Calculated properties

Task: estimate the DD-PBE0 on HSE06 geometries result for the O-C pair (O(N)–C(N)) in w-aluminum nitride (charge -1, spin 1/2, about Cs symmetry, nucleus: Al with 4 N at 1.87 to 1.90 Å, 3.13 Å from the atom with the most spin, mean of 2 alike) (remark: this charge is never the stable one; the isotropic part lacks core polarization).
Answer: ²⁷Al Fermi contact coupling A_iso 29.1 MHz and ²⁷Al dipolar hyperfine coupling b (A_∥ = a_iso + 2b) 1.24 MHz

Q: What does DFT-HSE06 give for the Ge-C pair (Ge(Al)–C(O)) in alpha-alumina [R-3c] (charge +1, spin 1, about C1 symmetry, nucleus: Al with 5 O at 1.82 to 2.04 Å and 1 C at 2.11 Å, 2.11 Å from the atom with the most spin) (remark: the isotropic part lacks core polarization)?
A: The ²⁷Al Fermi contact coupling A_iso is 16.1 MHz and the ²⁷Al dipolar hyperfine coupling b (A_∥ = a_iso + 2b) is 4.33 MHz.